## As2S3(010) (P2_1/c)/PbSe(111) (Fm-3m)
r2SCAN+rVV10 results
work of separation per unit area: 0.260 J m⁻²
shortest nearest-neighbour distance across the interface: 3.21 Å
interface dipole potential: 0.00706 eV

## InGaN2(100) (Pmc2_1) [wurtzite (11-20)]/ZnSnP2(100) (I-42d)
r2SCAN+rVV10 results
work of separation per unit area: 1.38 J m⁻²
shortest nearest-neighbour distance across the interface: 1.74 Å
interface dipole potential: -1.17 eV

## monoclinic Y2Mo3Si4 (011) (space group P2_1/c)
r2SCAN results
γ_surf: 1.9 J m⁻²

## YNiSb(110) (F-43m)/ZnSnO3(11-20) (R3c) interface
r2SCAN+rVV10 with HSE06 band edges results
VBM of the film relative to the substrate: 3.57 eV
CBM of the film relative to the substrate: 0.828 eV

## Sr2Si(001) (Pnma)/NaCl(100) (Fm-3m)
r2SCAN+rVV10 results
work of separation per unit area: 0.387 J m⁻²
shortest nearest-neighbour distance across the interface: 2.99 Å
interface dipole potential: 0.755 eV

## Ni3S2(10-11) (R32)/C(100) (Fd-3m)
r2SCAN+rVV10 results
shortest nearest-neighbour distance across the interface: 1.84 Å

## film of CuAl(001) (C2/m) on CuAlTe2(001) (I-42d)
r2SCAN+rVV10 with HSE06 band edges results
remark: this method failed a lab check: a barrier's change between two metals on one substrate
electron barrier height: 1.72 eV
hole barrier height: 0.394 eV

## Nb(110) (Im-3m)/HfW2(111) (Fd-3m), lattice match 3
r2SCAN+rVV10 results
work of separation per unit area: 5.79 J m⁻²
shortest nearest-neighbour distance across the interface: 2.60 Å
ΔΦ (film relative to the substrate): -0.373 eV